DFT results

MgHgZn2Te4 (P3m1, trigonal) was studied in BEEF-vdW, where its lowest ω_opt(Γ) (< 0 if imaginary) equals -31.99 cm^-1.
TiP2O6F2 (P-3m1, trigonal) (under biaxial strain of +1.5% in the (0001) plane) was studied in r2SCAN+D3(BJ), where its lowest ω_opt(Γ) (< 0 if imaginary) equals 31.75 cm^-1.
LaAgOSe (P4/nmm, tetragonal) (+1% [001] uniaxial strain) was studied in hybrid DFT (HSE06), where its lowest ω_opt(Γ) (< 0 if imaginary) equals 42.15 cm^-1.
LiGaSnS4 (I-4) was studied in DFT (PBEsol), where its lowest ω_opt(Γ) (< 0 if imaginary) equals 93.78 cm^-1, its average high-frequency dielectric constant equals 5.632, its long-wavelength refractive index n∞ averaged over polarisation directions equals 2.373 and its ne − no equals 0.105.
Within DFT (PBEsol), MgZnAl4O8 (R3m, rhombohedral) is found to have a lowest ω_opt(Γ) (< 0 if imaginary) of 196.4 cm^-1, an average high-frequency dielectric constant of 3.354, a lattice thermal conductivity at 300 K, averaged over x, y and z of 21.56 W m⁻¹ K⁻¹, a κph(300 K) perpendicular to the c axis of 21.48 W m⁻¹ K⁻¹, a lattice contribution to the c-axis thermal conductivity at 300 K of 21.72 W m⁻¹ K⁻¹ and a mean κ_lat of the monoisotopic crystal at T = 300 K of 22.12 W m⁻¹ K⁻¹.
Within rVV10, AlInSi2S6 (Cm) (+2.4% uniaxial strain along [100], other dimensions held) is found to have a lowest ω_opt(Γ) (< 0 if imaginary) of 57.28 cm^-1.
Within hybrid DFT (HSE06), AgCd2InS4 (I-42m, tetragonal) (at 3 GPa) is found to have a lowest ω_opt(Γ) (< 0 if imaginary) of 41.08 cm^-1.
Within DFT (r2SCAN), CdHg6Se7 (R3m) is found to have a lowest ω_opt(Γ) (< 0 if imaginary) of 13.80 cm^-1.